- ordered HgS0.75Se0.25 [R3m]: r2SCAN lowest zone-centre optic mode frequency (negative when imaginary) 17.18 cm-1
- CdMgO3Zn [R3m]: HSE06 lowest zone-centre optic mode frequency (negative when imaginary) 61.12 cm-1
- Cs2NaNbSe4 [I-42m]: r2SCAN lowest zone-centre optic mode frequency (negative when imaginary) 32.15 cm-1, average high-frequency dielectric constant 4.088, orientationally averaged refractive index in the long-wavelength limit 2.022, birefringence Δn (n_e − n_o) -0.012
- Nb3Ni2 [I4/mmm], fixed Nb3Pd2 cell: r2SCAN lowest zone-centre optic mode frequency (negative when imaginary) 83.78 cm-1
- Pd5Ti3 [P4/mmm], (001) in-plane biaxial strain of +1.5%: r2SCAN lowest zone-centre optic mode frequency (negative when imaginary) 57.83 cm-1
- S3SeSnV [P3m1]: r²SCAN+D3(BJ) lowest zone-centre optic mode frequency (negative when imaginary) -64.70 cm-1
- Ag9Cu [P4/mmm]: PET-OMat-S (machine-learned potential) lowest zone-centre optic mode frequency (negative when imaginary) 31.69 cm-1
- S2Se2Sn7Te3 [C2/m], fixed Pb7S2Se2Te3 cell: PET-OMAD-S (machine-learned potential) lowest zone-centre optic mode frequency (negative when imaginary) -62.02 cm-1
- V2Ni [Fmmm]: LDA lowest zone-centre optic mode frequency (negative when imaginary) 138.0 cm-1
- Ag3S2Se2V [Cmm2]: r2SCAN lowest zone-centre optic mode frequency (negative when imaginary) 33.51 cm-1
- BeCu2Cl4 [I-42m], at 16 GPa: r2SCAN lowest zone-centre optic mode frequency (negative when imaginary) 46.42 cm-1, average high-frequency dielectric constant 4.189, orientationally averaged refractive index in the long-wavelength limit 2.047, birefringence Δn (n_e − n_o) 0.073
- ScRh2NiB [P4/mmm], +3% biaxial strain in the (110) plane: HSE06 lowest zone-centre optic mode frequency (negative when imaginary) 114.3 cm-1
- WC-type molybdenum mononitride: HSE06 lowest zone-centre optic mode frequency (negative when imaginary) 518.2 cm-1
- InNi2Pt3 [P4/mmm], fixed Pt3Ni2Au cell: PBEsol lowest zone-centre optic mode frequency (negative when imaginary) 59.55 cm-1
- Cl4PbSr [P4/mmm], fixed BaPbCl4 cell: PBEsol lowest zone-centre optic mode frequency (negative when imaginary) 21.47 cm-1, average high-frequency dielectric constant 3.732, orientationally averaged refractive index in the long-wavelength limit 1.932, birefringence Δn (n_e − n_o) -0.037
- AgAl2AsSe2 [I-4m2]: r2SCAN lowest zone-centre optic mode frequency (negative when imaginary) 41.19 cm-1
- Cu4NbRh [F-43m], pressure: 3 GPa: r2SCAN lowest zone-centre optic mode frequency (negative when imaginary) 101.7 cm-1
- Ag2GeTe4Zn [I-42m]: PET-MAD-S 1.6 (machine-learned potential) lowest zone-centre optic mode frequency (negative when imaginary) 43.78 cm-1, average κ_L at 300 K 2.093 W m⁻¹ K⁻¹, phonon thermal conductivity perpendicular to the c-axis at 300 K 2.234 W m⁻¹ K⁻¹, phonon thermal conductivity along the c-axis at 300 K 1.813 W m⁻¹ K⁻¹, direction-averaged lattice contribution to the thermal conductivity at 300 K with every element isotopically pure 2.115 W m⁻¹ K⁻¹
- Hf3O8Si [I-42m], fixed Hf3GeO8 cell: r2SCAN lowest zone-centre optic mode frequency (negative when imaginary) 84.54 cm-1
- wurtzite CdSe [P63mc], +0.75% uniaxial strain along [11-20]: PBEsol lowest zone-centre optic mode frequency (negative when imaginary) 32.98 cm-1
- AgZr3 [I4/mmm]: PBEsol lowest zone-centre optic mode frequency (negative when imaginary) 79.02 cm-1
- As4Ta3W [C2]: r2SCAN lowest zone-centre optic mode frequency (negative when imaginary) 106.8 cm-1
- BaPbSe2 [P63/mmc], fixed BaCaSe2 cell: PBEsol lowest zone-centre optic mode frequency (negative when imaginary) 37.28 cm-1
- GeS2 [I-42d], +2.4% biaxial strain in the (110) plane, other dimensions held: HISS lowest zone-centre optic mode frequency (negative when imaginary) 95.42 cm-1
- Au2CdS3SnTe [Cm]: PET-MAD-S 1.6 (machine-learned potential) lowest zone-centre optic mode frequency (negative when imaginary) 24.02 cm-1
- AgMgNaS4Sn [I-4], +0.8% [001] uniaxial strain: r2SCAN lowest zone-centre optic mode frequency (negative when imaginary) 50.34 cm-1, average high-frequency dielectric constant 4.764, orientationally averaged refractive index in the long-wavelength limit 2.183
- Heusler Fe2SnTi, +5.4% [001]/[110] shear strain: PBEsol lowest zone-centre optic mode frequency (negative when imaginary) 227.7 cm-1
- GaAlN2 [R3m], +1% biaxial strain in the (0001) plane: r2SCAN lowest zone-centre optic mode frequency (negative when imaginary) 188.8 cm-1, average κ_L at 300 K 138.3 W m⁻¹ K⁻¹, phonon thermal conductivity perpendicular to the c-axis at 300 K 154.2 W m⁻¹ K⁻¹, phonon thermal conductivity along the c-axis at 300 K 106.5 W m⁻¹ K⁻¹, direction-averaged lattice contribution to the thermal conductivity at 300 K with every element isotopically pure 148.5 W m⁻¹ K⁻¹
- CaPd7 [Fm-3m]: HSE06 lowest zone-centre optic mode frequency (negative when imaginary) 96.06 cm-1
- NiCoO2 [R-3m], on the lattice of PtCoO2: CHGNet 0.3.0 (machine-learned potential) lowest zone-centre optic mode frequency (negative when imaginary) 102.6 cm-1
- wurtzite indium phosphide: GFN1-xTB (tight binding) lowest zone-centre optic mode frequency (negative when imaginary) 46.24 cm-1
- HKTe [P21/m]: MACE-MPA-0 (machine-learned potential) lowest zone-centre optic mode frequency (negative when imaginary) -185.4 cm-1